Calculated properties

- α-Ga2O3 [R-3c], Cl on O's site, charge +1: DFT-PBEsol on-site IFC of Cl (softest axis) 6.6 eV/Å², intermediate principal on-site spring constant k<sub>mid</sub> of chlorine 14.5 eV/Å², on-site IFC of Cl (stiffest axis) 20.4 eV/Å²